Pca2_1 ZrO2 (101) slab in vacuum (8 cation layers), polar axis c, with 5 H2O taken up on each face per 37 Å² cell by r²SCAN+rVV10 (remark: not checked against measurements; includes the effect of the field from its faces' net charge; it may have no barrier to the lower form; only metastable) => absolute off-diagonal in-plane component of the excess stress tensor per face, with one axis along the 5.06 Å cell edge 0.04 N/m